Simulation summary

Within PBEsol on rescaled r2SCAN geometries, O trapped at a vacancy of N in TiN (Fm-3m) (O next to 6 Ti, including the vacancy's formation, O taken from H2O with release of H2, removed N referred to the pure element) (remark: not checked against measurements) is found to have an E_sol (no ZPE) of 1.11 eV and an energy of solution corrected for zero-point vibrations using r2SCAN frequencies of 0.88 eV. The reaction Ga* + F* + Al(CH3)3(g) → Ga(CH3)* + AlF(CH3)2(g) at a top Ga atom (originally bonded to 6 F) on GaF3(01-12) surface at a six-coordinate site (cell area 2.01 nm²) was studied in ωB97M-V//r2SCAN+rVV10 (remark: not checked against measurements; a state may be metastable), where its reaction energy ΔE for taking up the ligand equals -1.34 eV. Within r2SCAN+rVV10 with HSE06 band edges, Ti_i in 2H-tungsten diselenide (P63/mmc, hexagonal) (remark: a lower state may be missing; a further charge may be stable) is found to have a highest thermodynamically stable charge state of 2 e and a lowest thermodynamically stable charge state of 0.00 e. Within DD-PBE0 on HSE06 geometries, Zr_i in silicon-I (q = +1, S = 3/2, approximately Td symmetry) is found to have a summed spin population Σρ(Si) of 2.21 electrons and a summed spin population Σρ(Zr) of 0.79 electrons. gaseous Mo(PH3) (name: (phosphine)molybdenum) was studied in B2GP-PLYP-D3(BJ)//ωB97X-D3(BJ) (remark: the quintet is spin-contaminated, so the true gap may differ much; a species has a lower, rearranged form), where its quintet electronic energy relative to the septet equals 0.39 eV. the reaction RhCl(CO)2* → RhCl(CO)* + CO* on Rh(111) precovered with 23.8 B per nm² (1.01 nm² cell) was studied in harmonic transition-state theory on RPBE//rev-vdW-DF2 (remark: the layer has a lower arrangement that the search missed; the barrier may be too high, as the path starts above the reactants' lowest state; the surface itself rearranges; the layer rearranges into a lower form than its reference; may be too fast, as any rise to the separated fragments isn't counted), where its log10 of the reactive sticking probability at 300 °C equals 0.0. Within transition-state theory on r2SCAN+rVV10, the reaction HCOOH → O2CH* + H* (by O-H scission) on clean Ru(0001) (at a gas pressure of 10 Pa, in a 1.01 nm² simulation cell) (remark: this method missed its lab check on sticking probabilities; assumes that the H is carried off; with estimated vibrations) is found to have a log10 of the site-normalised net rate (s⁻¹) at 150 °C, parallel reactions not considered of 4.6, a log10 of the site-normalised net rate (s⁻¹) at 250 °C, parallel reactions not considered of 4.5, a log10 of the site-normalised net rate (s⁻¹) at 350 °C, parallel reactions not considered of 4.5 and a log10 of the site-normalised net rate (s⁻¹) at 450 °C, parallel reactions not considered of 4.5. one Sc atom on a free-standing 1H-WSe2 monolayer with a top-bottom Se vacancy pair at the closest possible separation (as adsorbed, periodic sheet model with 79 atoms) was studied in r2SCAN+rVV10, where its highest occupied eigenvalue aligned to the electrostatic vacuum potential on the atom's side equals -4.49 eV and its lowest unoccupied level relative to vacuum on the atom side equals -3.78 eV. the first transition state in the aqueous cleavage of the Si-O bond of Si(OH)F2-OSiH3 (a cluster model of SiO2) by water (3 further explicit waters, in pure water, associative path; at this point: Si-O forms) was studied in ωB97M-V/SMD//B3LYP-D4, where its Si-O Wiberg bond order (bond to the leaving group) equals 0.72, its q_IAO(central Si) equals 2.00 e, its charge of the departing O atom in the intrinsic atomic orbital basis equals -1.02 e and its Si-O Wiberg bond order (forming bond) equals 0.23. the Ru(0001)/Ir(111) interface (hcp/fcc) (the lowest in energy of 3 small samples, listed from the bottom up, strained by up to 0.3%, close-packed rows parallel, with about 25% of the atoms exchanged at random between the two interfacial planes) was studied in LAK + Landauer transport (remark: the same calculation in r2SCAN missed its lab check on sharp joins of pure metals; the mixing is imposed, and needn't be stable), where its ASR (area-specific resistance) equals 0.320 fΩ m², its 1 − T̄ for electrons incident from the lower Ru (T̄ = mean transmission probability) equals 33.1 %, its electron reflection coefficient R (mean), top Ir side incidence equals 39.3 % and its conductance per area from the Landauer formula equals 1.132 ×10¹⁵ S/m². Within r2SCAN+rVV10, HfCl4 adsorbed on a full inhibitor layer of butanethiol (bound by BuSH + OH* → C4H9S* + H2O; 5.2 per nm²), less one molecule per cell, on OH-terminated amorphous InGaZnO4 (6.9 OH nm⁻²) (supercell area of 1.16 nm²) (remark: not checked against measurements; includes a rearrangement of the surface; one patch of a glass that a learned potential made; the slab has a lower form) is found to have a non-dissociative adsorption energy (negative if bound) of -0.98 eV. B_Si–As_Si in α-quartz silica (charge +1, spin 1/2, about C1 symmetry, nucleus: O with 1 B at 1.49 Å and 1 Si at 1.70 Å, with the most spin) was studied in r2SCAN on HSE06 geometries (remark: HSE06, which gave the structure, may spread the hole too far), where its ¹⁷O quadrupole coupling constant equals 8.03 MHz and its spin density integrated over the atom's Voronoi cell equals 0.502 electrons. Within r²SCAN, C_Si–C_N in beta-silicon nitride (charge +1, C1 symmetry, local vibrational mode: the 3rd highest of 4, in a phonon gap) (remark: its lab check passed, but had no case like this; the structure may be metastable in r2SCAN; less sure, as it changed much in a smaller cell; may lie within the host's longitudinal optical band) is found to have a harmonic wavenumber ν̃ of 774 cm^-1 and a harmonic wavenumber for ¹²C → ¹³C isotopic substitution at both C sites of the defect of 766 cm^-1. Within transition-state theory on rev-vdW-DF2//r2SCAN+rVV10, the reaction OctSH → C8H17S* + H* (by C-H scission; OctSH = 1-octanethiol) on clean Mo(110) (at a gas pressure of 10 Pa, in a 1.54 nm² simulation cell) (remark: this method missed its lab check on sticking probabilities; assumes that the H is carried off; with estimated vibrations) is found to have a log10 of the site-normalised net rate (s⁻¹) at 150 °C, parallel reactions not considered of 4.1, a log10 of the site-normalised net rate (s⁻¹) at 250 °C, parallel reactions not considered of 4.3, a log10 of the site-normalised net rate (s⁻¹) at 350 °C, parallel reactions not considered of 4.2 and a log10 of the site-normalised net rate (s⁻¹) at 450 °C, parallel reactions not considered of 4.2. Within ωB97M-V/SMD//B3LYP-D4, the first transition state in the aqueous cleavage of the Zr-O bond of Zr(OH)3-OZr(OH)3 (a cluster model of ZrO2) by F⁻ (3 further explicit waters, etchant at 1 mol/L, a path on which the metal first binds the new group; at this point: Zr-F forms) is found to have a Zr-O Wiberg bond order (bond to the leaving group) of 0.50, a q_IAO(central Zr) of 1.77 e, a charge of the departing O atom in the intrinsic atomic orbital basis of -0.84 e and a Zr-F Wiberg bond order (forming bond) of 0.06. The reaction CH3(g) + H* → CH4(g) (abstraction by a radical) at a surface N adatom on GaN(0001)-2×2, N adatom structure, H-covered (surface supercell of 1.05 nm²) was studied in ωB97M-V//r2SCAN+rVV10 (remark: not checked against measurements; an electron probably moves on adsorption; the surface has already gained unpaired spins), where its adsorption energy prior to reaction, negative for binding equals -1.05 eV.